DFT results

Within r2SCAN+rVV10, PtIrTe3 (R-3m) is found to have a resistivity × MFP, worst axis of 34.0 ×10⁻¹⁶ Ω m².

Li5NI2 (Immm) was studied in r2SCAN, where its valence-band separation Ev1 − Ev2 equals 0.05 eV.

Ag2NiTi2S6 (P-31m) was studied in r2SCAN, where its energy above the convex hull equals 36 meV/atom, its energy of cohesion equals 4.32 eV per atom and its volumetric mass density equals 4.61 g/cc.

Ba4NiO6 (R-3c) was studied in HSE06, where its calculated band gap equals 2.51 eV.

Within r2SCAN, K2CuP2O7 (P-421m) is found to have a ratio of bulk to shear moduli (K/G) of 1.75, a speed of longitudinal sound waves of 5.64 km s⁻¹, a vt of 3.21 km s⁻¹, an average sound velocity of 3.57 km s⁻¹, a characteristic Debye temperature Θ of 432 K and a theoretical minimum κL of 1.1 W/(m K).

Sc4Mg3Ga (P4/mmm) was studied in r2SCAN, where its Sc 3d partial density of states at the Fermi level per eV per Sc atom equals 1.07, its Ga 4s partial density of states at the Fermi level per eV per Ga atom equals 0.014 and its Ga 4p partial density of states at the Fermi level per eV per Ga atom equals 0.24.

MnFe5 (Cmmm) was studied in r2SCAN, where its unscreened plasma energy of the conduction electrons equals 5.69 eV, its lowest unscreened intraband plasma energy over electric-field directions equals 5.35 eV, its lowest plasmon frequency equals 8.90 eV, its solar absorptance αs (opaque) equals 40 %, its T_lum (film thickness 10 nm) equals 29 % and its width of the hyperbolic frequency range equals 0.00 eV.

Within r2SCAN, SrMg3Ag9 (C2/m) is found to have a number of electrons in occupied 4d states per Ag atom of 9.9 and a DOS-weighted average of E − EF over occupied Ag 4d states of -4.96 eV.

CrO(PO4) (P-1) was studied in r2SCAN+U+rVV10, where its in-plane hole mass equals 3.2 m₀, its valence-band density-of-states effective mass equals 3.6 m₀, its hole effective density of states (Nv) at 300 K equals 1.7e+20 cm⁻³, its valence-band separation Ev1 − Ev2 within the VBM spin channel equals 0.00 eV and its magnitude of the VBM offset between spin channels equals 0.54 eV.

Within r2SCAN+rVV10, Fe4TeSe3 (Amm2) is found to have a number of electrons in occupied 3d states per Fe atom of 6.6, an occupied Fe 3d band center relative to the valence band maximum of -3.13 eV, a number of electrons in occupied 5s states per Te atom of 1.9, an occupied Te 5s band center relative to the valence band maximum of -11.73 eV, a number of electrons in occupied 5p states per Te atom of 4.5 and an occupied Te 5p band center relative to the valence band maximum of -3.26 eV.

Within r2SCAN, Ca2Au5Ga3 (Cmc21) is found to have a plasma energy ħω_p of 3.69 eV, a √⟨v_F²⟩ of 5.33 ×10⁵ m/s, a product of electrical resistivity ρ and carrier mean free path λ of 20.7 ×10⁻¹⁶ Ω m², an ωp,min of 2.55 eV, a ħω_p (max) of 4.50 eV and a product of bulk resistivity and mean free path (ρ0λ) along the optimal axis of 14.4 ×10⁻¹⁶ Ω m².

VNi2Al5 (I4/mmm) was studied in r2SCAN, where its σ_abs/V for a small spherical nanoparticle in water at λ = 400–700 nm equals 12 μm²/μm³ and its σ_abs/V for a small spherical nanoparticle in water at λ = 700–1350 nm equals 5.0 μm²/μm³.